When dimethylamine, (CH3)2NH, on the bare Re (0001) face (molecularly adsorbed at 0.95 per nm²) is calculated with r²SCAN+rVV10, the shortest bond from adsorbate N to surface Re is 2.30 Å and the largest change in C-N bond length on adsorption is 0.023 Å.